interstitially incorporated Rh in amorphous TeO₂, charge 0, mean over cells' lowest sites / DD-PBE0 on r2SCAN geometries (remark: not checked against measurements; a learned potential made the glass) / solution energy (atomic Rh reference) -3.41 eV
Si₀.₅Ge₀.₅(100), with OH on each dimer's Si and H on its Ge, on alternate sides of the row, band of the bend of GeH bonded to three Si (2 modes per cell) at the reacting site after the step O-H* + HfCl4 → O-HfCl3* + HCl, 1.2 nm² cell / rev-vdW-DF2 (remark: not checked against measurements; one random arrangement of the alloy; the product may have lower forms) / I_IR per cell (E ⊥ surface) 0.8 km/mol
hydroxylated α-cristobalite SiO₂(101) with 4.9 single silanols per nm², reaction O-Sb(OEt)2* + Se(SiMe3)2 → O-Sb(OEt)(Se(SiMe3))* + SiMe3(OEt) (ligand swap with a co-reactant; following O-H* + Sb(OEt)3 → O-Sb(OEt)2* + EtOH; the grafted Sb is bonded to one O of the surface), 1.63 nm² cell / r2SCAN+rVV10 (remark: not checked against measurements) / ΔE_ads before reaction (negative if bound) -0.76 eV / reaction energy ΔE, separated reactants → separated products -0.75 eV / reaction energy ΔE, separated reactants → adsorbed products (before desorption) -0.59 eV
Ruddlesden-Popper Sr₅Ti₄O₁₃ with 1 Sr replaced by Ba per 2 formula units, stress-free, space group P1, the ideal Ruddlesden-Popper cell's axes a ≤ b / PBEsol (remark: not checked against measurements; functionals disagree on whether it's polar; the cell is polar, so this may be a frozen ferroelectric's response; includes local shifts around the defects) / ionic polarization calculated from formal charges 4.9 μC/cm²
polar orthorhombic (Pca21) HfO2 with Al on 6.25% of the cation sites, Gd on 6.25% of the cation sites and compensating vacancies on 3.12% of the O sites, stress-free, one quasi-random Hf28Al2Gd2O62 cell, single domain, axis 1 the long one and 3 along the polarization as counted from fluorite / PBEsol (remark: not checked against measurements; the polar phase is strongly distorted; uncertain, as one strain is very soft; functionals disagree widely) / d33 4.8 pm/V
monoclinic HfO₂ (P2₁/c, No. 14), W–Ba complex (WHf–BaHf), charge -1, spin 1/2, about C1 symmetry, nucleus: W with 6 O at 1.76 to 2.11 Å, part of the defect and with the most spin / HSE06 / net unpaired spin inside the atomic Voronoi polyhedron 0.766 electrons / integrated s spin density inside the atomic PAW sphere 0.045 electrons / PAW-sphere p spin population of the atom 0.004 electrons / integrated d spin density inside the atomic PAW sphere 0.744 electrons / N_f↑ − N_f↓ in the atom's PAW sphere 0.001 electrons
non-crystalline Ta₃N₅, reaction Ta-N + NH3 → Ta-NH2 + H-N of one molecule with one Ta-N bond, at one 2.04 Å bond picked as typical, with the attacked Ta bonded to 6 N, and the leaving N to 4 Ta at angles of 99°, 112° and 127° to the bond / r2SCAN on r2SCAN+rVV10 geometries (remark: barely checked against measurements; a learned potential made the glass; other bonds change too; probably about 0.2 eV too low, to judge by coupled cluster on molecules; the search is unsure in glasses with a metal; the attacked bond doesn't fully break) / energy of the activated complex relative to the free gas and the bare glass 3.19 eV
Al(dmap)I2 adsorbed on Al-terminated Ni2Al3(10-11), dmap: 1-dimethylamino-2-propoxide / rev-vdW-DF2 (remark: some starts fell apart, so it may be short-lived) / minimum Al-Al bond length between adsorbate and surface 2.56 Å / nearest-neighbour O_ads–Al_surf distance 1.92 Å / nearest-neighbour I_ads–Al_surf distance 2.77 Å / d_max(C-C) within the adsorbate 1.54 Å / intra-adsorbate Al–O bond length 1.88 Å / intra-adsorbate C–O bond length 1.43 Å